Calculated properties

orthorhombic K2SnTe3 (No. 64) by an optimally tuned hybrid (PBE-based, with a spin-orbit correction) → calculated excess of the least direct gap over the band gap, by the optimally tuned hybrid 0.00 eV
post-aragonite CaCO3 (Pmmn) by an optimally tuned hybrid (PBE-based) → calculated excess of the least direct gap over the band gap, by the optimally tuned hybrid 0.15 eV, tuned share of exact exchange at short range 33.6 %, spread of the Wannier function that it's tuned on 1.80 Å²
clinoenstatite (MgSiO3) by an optimally tuned hybrid (PBE-based) → calculated excess of the least direct gap over the band gap, by the optimally tuned hybrid 0.00 eV, tuned share of exact exchange at short range 37.7 %, spread of the Wannier function that it's tuned on 0.83 Å²
monoclinic KSbTe2 (No. 15) by an optimally tuned hybrid (PBE-based, with a spin-orbit correction) → calculated excess of the least direct gap over the band gap, by the optimally tuned hybrid 0.06 eV
wurtzite AlN (P63mc) by an optimally tuned hybrid (PBE-based) → calculated excess of the least direct gap over the band gap, by the optimally tuned hybrid 0.00 eV, tuned share of exact exchange at short range 30.0 %, spread of the Wannier function that it's tuned on 1.29 Å²
trigonal K2LiSb3O9 (No. 147) by an optimally tuned hybrid (PBE-based, with a spin-orbit correction) → calculated excess of the least direct gap over the band gap, by the optimally tuned hybrid 0.12 eV
Ti2ON2 (P1) by an optimally tuned hybrid (PBE-based) → calculated excess of the least direct gap over the band gap, by the optimally tuned hybrid 0.00 eV, tuned share of exact exchange at short range 10.6 %, spread of the Wannier function that it's tuned on 1.96 Å²
monoclinic KCN (No. 12) by an optimally tuned hybrid (PBE-based) → calculated excess of the least direct gap over the band gap, by the optimally tuned hybrid 0.23 eV, tuned share of exact exchange at short range 38.5 %, spread of the Wannier function that it's tuned on 4.75 Å²
AlO(NO3) (Pnma) by an optimally tuned hybrid (PBE-based) → calculated excess of the least direct gap over the band gap, by the optimally tuned hybrid 0.21 eV, tuned share of exact exchange at short range 36.1 %, spread of the Wannier function that it's tuned on 0.99 Å²
cubic Sn2ClF3 (No. 198) by an optimally tuned hybrid (PBE-based, with a spin-orbit correction) → calculated excess of the least direct gap over the band gap, by the optimally tuned hybrid 0.00 eV
Ruddlesden-Popper Ba3Zr2S7 (No. 136) by an optimally tuned hybrid (PBE-based, with a spin-orbit correction) → calculated excess of the least direct gap over the band gap, by the optimally tuned hybrid 0.07 eV
triclinic LaBN2 (No. 2) by an optimally tuned hybrid (PBE-based, with a spin-orbit correction) → calculated excess of the least direct gap over the band gap, by the optimally tuned hybrid 0.21 eV
needle-like SrHfSe3 (No. 62) by an optimally tuned hybrid (PBE-based, with a spin-orbit correction) → calculated excess of the least direct gap over the band gap, by the optimally tuned hybrid 0.00 eV
defect chalcopyrite ZnGa2Se4 by an optimally tuned hybrid (PBE-based, with a spin-orbit correction) → calculated excess of the least direct gap over the band gap, by the optimally tuned hybrid 0.00 eV
Ni2In-type CaF2 (No. 194) by an optimally tuned hybrid (PBE-based) → calculated excess of the least direct gap over the band gap, by the optimally tuned hybrid 0.00 eV, tuned share of exact exchange at short range 43.3 %, spread of the Wannier function that it's tuned on 0.64 Å²